{"compound": "GaAl₂As₂Bi", "space_group": "P3m1", "method": "PET-OMAD-S (machine-learned potential)", "remark": "without LO-TO splitting", "highest phonon wavenumber at q = 0 (without LO–TO splitting) [cm⁻¹]": 345}
{"compound": "CsCl-type MgPd", "system": "+2% uniaxial strain along [001]", "method": "DFT-r2SCAN", "ρ_calc [g cm⁻³]": 6.960, "mean distance to the closest neighbouring atom [Å]": 2.727, "smallest first-neighbour distance of palladium [Å]": 2.727, "longest center-to-vertex distance in the Pd coordination polyhedron [Å]": 2.727, "mean ε_trans [%]": -1.313}